DFT results

crystal  symmetry  system  method  remark  result
BeSiAsP  I212121  Nb on Si's site  r2SCAN with HSE06 band edges  -  unpaired electrons (charge +1) 0.00; unpaired electrons (charge 0) 1; unpaired electrons (charge -1) 2
AgGaSeS  I212121  S vacancy  r2SCAN with HSE06 band edges  -  unpaired electrons (charge +2) 0.00; unpaired electrons (charge 0) 0.00; unpaired electrons (charge -1) 1
orthorhombic SnSe  Pnma, #62  In incorporated on the Sn sublattice (InSn)  r2SCAN+rVV10 with HSE06 band edges  further charges may be stable  unpaired electrons (charge 0) 1; unpaired electrons (charge -1) 0.00
Mg$_{5}$(BO$_{3}$)$_{3}$F  Pnma, #62  S incorporated on the F sublattice (SF)  r2SCAN with HSE06 band edges  further charges may be stable  unpaired electrons (charge +3) 0.00; unpaired electrons (charge +2) 1; unpaired electrons (charge +1) 0.00; unpaired electrons (charge 0) 1; unpaired electrons (charge -1) 0.00